We ran hybrid DFT (HSE06) on rock-salt CdS (Fm-3m) and found that its shear modulus (Hill average) is 37.70 GPa, its Young's modulus (Hill average) is 97.89 GPa, its elastic constant C11 is 132.5 GPa, its elastic constant C12 is 55.06 GPa, its elastic constant C44 is 37.05 GPa and its Poisson's ratio (Hill average) is 0.298. In experiments on CdS (hexagonal, P63mc), the shear modulus is 15 GPa (293 K, polycrystal average from single-crystal data), the Young's modulus is 42 GPa (293 K, polycrystal average from single-crystal data) and the Poisson's ratio is 0.38 (293 K, polycrystal average from single-crystal data).
When ScZnIn2 (Cmcm, orthorhombic) is calculated with r2SCAN+rVV10, the volume is 20 Å³ per atom.
We ran hybrid DFT (HSE06) on a Cs3ClBr2(10-10) slab (P-3m1, trigonal) (slab thickness = 17.4 Å) (remark: doubtful: two programs disagree under PBEsol) and found that its electron affinity is 0.9 eV.
When WPt5 (Cmmm, orthorhombic) is calculated with DFT-PBEsol, the formation energy is -0.2 eV per atom.
When a neutral Se antisite on the S site (Se(S)) in La4IrSe2S (P2/m, monoclinic) (32-atom cell, chemical potentials of the pure elements) is calculated with hybrid DFT (HSE06) (remark: doubtful: it includes the strain energy of another functional's geometry), the formation energy is 0.3 eV.
When ordered Sc0.2In0.8N (Cm, monoclinic) is calculated with hybrid DFT (HSE06), the lattice constant a is 11.63 Å, the lattice constant b is 3.515 Å, the lattice constant c is 8.582 Å, the density is 6.257 g/cm³, the mean distance to the nearest neighbour is 2.132 Å and the β of the conventional cell is 119.6 °.
We ran hybrid DFT (HSE06) on CoAgCu (C2/m, monoclinic) (remark: doubtful: it includes the strain energy of another functional's geometry) and found that its formation energy is 0.1 eV per atom.
When the (101) surface of Ta5W4Pd (P4/mmm) (12.7 Å film) is calculated with r2SCAN+SOC (remark: doubtful: it includes the strain energy of another functional's geometry), the surface energy is 3.3 J/m².